First-principles data

[r2SCAN+rVV10] clean (-111) face of HfO2 in the monoclinic phase, Zr atom (in C9H17N2Zr; bonded to 2 N and 5 C, and to 2 O of the surface) of the adsorbed product of the step ZrCp(NMe2)3 → Zr(C5H5)(NMe2)2* + NMe2*, surface coverage 0.76 nm⁻² (remark: the product may have lower forms): height above the adsorbate-free surface's top heavy atom = 1.4 Å
[HSE06//r2SCAN+rVV10] (11-20) face of 4H-SiC, initially bare, after uptake of 7.5 S per square nanometre, removal of one surface atom as CS2(g), 1.07 nm² supercell (remark: not checked against measurements; an upper bound): removal energy (at the easiest site found, with any ligands taken from the surface) = 4.07 eV
[PBEsol (partly with r2SCAN force constants) + T-matrix] c-boron nitride, O in an interstitial position (O_i), charge state q = 0 (remark: not checked against measurements; from a small supercell, whose images affect the defect strongly): lowest resonant phonon-scattering frequency (sharp or broad, from the scattering phase shifts) = 6.7 THz
[ωB97M-V//r2SCAN+rVV10] bulk CuI (F-43m), etch reaction CuI(s) + PMe3(g) → CuI(PMe3)(g) (remark: only r2SCAN+rVV10 has a lab check's verdict): overall reaction energy per atom removed = 0.38 eV
[RPBE//rev-vdW-DF2] dissociation of adsorbed O2 into 2 adsorbed O atoms on Ir(111) at a Cl precoverage of 7.8 nm⁻², supercell area of 1.03 nm² (remark: the layer rearranges into a higher form than its reference, and a lower one may exist; the search may have missed a lower arrangement of the layer; any barrier to entering the layer is left out): energy of the transition state relative to the gas-phase reactant = 0.22 eV
[r2SCAN] a-In–Ga–Zn–O with cation ratio In:Ga:Zn = 1:4:1, O atom (bonded to 3 Ga at 1.81 to 2.08 Å), defect-free, melt-quenched sample 4 (remark: such values missed their lab check; a learned potential made the glass): quadrupole coupling C_Q of ¹⁷O = 5.23 MHz, field-gradient asymmetry η = 0.83
[rev-vdW-DF2] a-Al2O3 surface at a coverage of 7.2 OH/nm², band of the bend of OH bonded to Al (mixed with the antisymmetric Al-O stretch of OH bonded to three Al; the lower in wavenumber of 2 such; one mode per cell), 1.1 nm² surface cell (remark: not checked against measurements; one small patch, and a learned potential made the glass; less sure, as it couples to atoms that were held): infrared intensity (per cell, field normal to the surface) = 16 km/mol
[HSE06] hexagonal lanthanum oxide (#164), F–N defect pair (F_O–N_O), charge -1, spin 1/2, on the O site with 6 La at a mean 2.73 Å and the O site with 4 La at a mean 2.39 Å, about Cs symmetry, nucleus: La with 7 O at 2.31 to 2.77 Å, 3.96 Å from the atom with the most spin (remark: this charge is never the stable one; the defect's images may have set the spin's place): net spin on the atom (in its Voronoi cell) = 0.006 electrons, net d spin on the atom (in its PAW sphere) = 0.003 electrons, net f spin on the atom (in its PAW sphere) = 0.002 electrons
[rev-vdW-DF2] the reaction HCOOH* → HCO* + OH* on Ru(10-15) precovered with 1.2 dmpd per nm², 1.69 nm² cell, dmpd: 2,4-dimethylpentadienyl (remark: not checked against measurements): reaction energy (each species adsorbed separately) = -1.06 eV
[PBEsol] a-InGaZnO4 surface at a coverage of 6.9 OH/nm², band of the rock of CH3 bonded to Si (the 2nd highest in wavenumber of 3 such; one mode per cell) at the reacting site before the step O-H* + O-SiMe2(NMe2)* → (O)2SiMe2* + HNMe2 (earlier: SiMe2(NMe2)2 binds at O-H and loses NMe2 as HNMe2), 1.2 nm² surface cell (remark: such values missed their lab check in r2SCAN+rVV10; one small patch, and a learned potential made the glass): harmonic wavenumber = 711 cm-1
[ωB97M-V//ωB97X-D3(BJ)] protolytic elimination of HCl from WO(CH3O)3Cl + CH3OH to form WO(CH3O)4 in the gas phase (remark: this method missed its lab check on activation energies; the saddle lies below the separated products): activation enthalpy at 298 K (from separated reactants, singlet path) = -4.2 kJ/mol
[rev-vdW-DF2] 4-layer GaS stack in AbbA BccB CaaC AbbA stacking order, site letters run upward through the stack, cations lowercase and anions uppercase (remark: not checked against measurements; this method probably binds layers somewhat too strongly): interlayer binding energy (per interface) = 15.89 meV/Å²
[rev-vdW-DF2] atomic H on IrSi(011) (axes b < a < c, Si-terminated) precovered with 2.5 CH2CHCH2 per square nanometre, supercell area of 1.57 nm²: net Bader charge on the adsorbate = -0.09 e, work function change on adsorption = -0.03 eV, highest harmonic wavenumber of the adsorbate = 2086 cm-1
[r2SCAN] a-GaZnO (Ga:Zn = 5:1), O atom (bonded to 3 Ga; 3.02 Å from the defect) at an O vacancy (charge +2; the missing O was bonded to 4 Ga; nearest metals Ga at 2.0 Å, Ga at 2.1 Å, Ga at 2.3 Å, Ga at 2.4 Å and Ga at 3.6 Å) (remark: such values missed their lab check; a learned potential made the glass): quadrupole coupling C_Q of ¹⁷O = 5.69 MHz, field-gradient asymmetry η = 0.13
[HSE06] wurtzite gallium nitride (#186), Be–Fe defect pair (Be_Ga–Fe_Ga), charge -1, spin 5/2, about C1 symmetry, nucleus: Be with 4 N at 1.82 to 1.84 Å, part of the defect, 3.13 Å from the atom with the most spin: principal ⁹Be hyperfine value (smallest in size) = -0.05 MHz, principal ⁹Be hyperfine value (middle in size) = -0.15 MHz, principal ⁹Be hyperfine value (largest in size) = -1.17 MHz
[collision theory for hard spheres 5 Å across] the gas-phase insertion IrCl3 + SiCl2 → Ir(SiCl3)Cl2 (remark: not checked against measurements; no saddle was found, and the real rate may be far lower; may be far slower at low pressure): log10 of an upper bound on the rate constant in cm³ molecule⁻¹ s⁻¹ (100 °C, high-pressure limit) = -9.6, log10 of an upper bound on the rate constant in cm³ molecule⁻¹ s⁻¹ (200 °C, high-pressure limit) = -9.5, log10 of an upper bound on the rate constant in cm³ molecule⁻¹ s⁻¹ (300 °C, high-pressure limit) = -9.5, log10 of an upper bound on the rate constant in cm³ molecule⁻¹ s⁻¹ (400 °C, high-pressure limit) = -9.5